First-principles data

compound & space group & theory & result \\
\hline
RhAg$_2$TlCl$_8$ & P2/m, #10 & r²SCAN+rVV10 & minimum Rh–Cl interatomic distance 2.35 Å; minimum Tl–Cl interatomic distance 2.56 Å; minimum Ag–Cl interatomic distance 2.61 Å \\
CdPt$_5$As & P4/mmm, #123 & r2SCAN meta-GGA & minimum Pt–As interatomic distance 2.52 Å; minimum Pt–Cd interatomic distance 2.81 Å \\
RuBaP & P4/nmm, #129 & r²SCAN+rVV10 & minimum Ru–P interatomic distance 2.33 Å; minimum Ba–P interatomic distance 3.32 Å \\
V$_2$Se$_3$ & P2$_1$/m, #11 & r2SCAN meta-GGA & minimum V–Se interatomic distance 2.39 Å \\
RbSH·H$_2$O & Cmc2$_1$, #36 & r²SCAN+rVV10 & minimum O–H interatomic distance 0.99 Å; minimum H–S interatomic distance 1.34 Å; minimum Rb–O interatomic distance 3.01 Å \\
NaAgCl4 & P21/c & r²SCAN+rVV10 & minimum Ag–Cl interatomic distance 2.32 Å; minimum Na–Cl interatomic distance 2.76 Å \\
Nb$_7$P$_4$ & C2/m, #12 & r2SCAN meta-GGA & minimum Nb–P interatomic distance 2.45 Å \\
MoCrTe$_4$ & P1, #1 & r²SCAN+rVV10 & minimum Mo–Te interatomic distance 2.61 Å; minimum Cr–Te interatomic distance 2.68 Å \\
Ta$_2$S & P4/nmm, #129 & r²SCAN+rVV10 & minimum Ta–S interatomic distance 2.53 Å \\
AlPtCaBa & R3m, #160 & r²SCAN+rVV10 & minimum Pt–Al interatomic distance 2.49 Å; minimum Ca–Pt interatomic distance 3.11 Å; minimum Ba–Al interatomic distance 3.45 Å \\
NiSr$_3$ & Cmcm, #63 & r²SCAN+rVV10 & minimum Sr–Ni interatomic distance 2.99 Å \\
Ru$_3$ScC & Pm$\bar{3}$m, #221 & r2SCAN meta-GGA & minimum Ru–C interatomic distance 2.03 Å; minimum Sc–Ru interatomic distance 2.87 Å \\
IrPSeS$_3$ & C2/m, #12 & r²SCAN+rVV10 & minimum P–S interatomic distance 2.03 Å; minimum P–Se interatomic distance 2.28 Å; minimum Ir–S interatomic distance 2.38 Å \\
NiHf$_2$P & P2$_1$/m, #11 & r2SCAN meta-GGA & minimum Ni–P interatomic distance 2.28 Å; minimum Hf–Ni interatomic distance 2.65 Å; minimum Hf–P interatomic distance 2.68 Å \\
Ba3GeO5 & P4/ncc & r2SCAN meta-GGA & minimum Ge–O interatomic distance 1.76 Å; minimum Ba–O interatomic distance 2.62 Å \\
BiSbBr$_6$ & C2, #5 & r²SCAN+rVV10 & minimum Sb–Br interatomic distance 2.82 Å; minimum Bi–Br interatomic distance 2.87 Å \\
PdGeTe3 & C2/m & r²SCAN+rVV10 & minimum Ge–Te interatomic distance 2.59 Å; minimum Pd–Te interatomic distance 2.62 Å \\
Au$_2$CaO$_4$ & I4$_1$/a, #88 & r2SCAN meta-GGA & minimum Au–O interatomic distance 2.01 Å; minimum Ca–O interatomic distance 2.46 Å \\
NiCo$_3$Si$_8$ & Pm$\bar{3}$m, #221 & r2SCAN meta-GGA & minimum Co–Si interatomic distance 2.30 Å; minimum Ni–Si interatomic distance 2.32 Å \\
TaTl$_2$NaS$_4$ & Pmn2$_1$, #31 & r²SCAN+rVV10 & minimum Ta–S interatomic distance 2.27 Å; minimum Na–S interatomic distance 2.73 Å; minimum Tl–S interatomic distance 2.86 Å \\
PrVO3 & P21/c & r²SCAN+U & minimum V–O interatomic distance 1.98 Å; minimum Pr–O interatomic distance 2.38 Å \\
Al$_2$Sr$_3$O$_6$ & I4/mmm, #139 & r2SCAN meta-GGA & minimum Al–O interatomic distance 1.79 Å; minimum Sr–O interatomic distance 2.51 Å \\
Sb$_8$Te$_9$ & R$\bar{3}$m, #166 & r²SCAN+rVV10 & minimum Sb–Sb interatomic distance 2.91 Å; minimum Sb–Te interatomic distance 3.00 Å \\
Ba5Mo2O10 & Cc & r²SCAN+U & minimum Mo–O interatomic distance 1.83 Å; minimum Ba–O interatomic distance 2.47 Å \\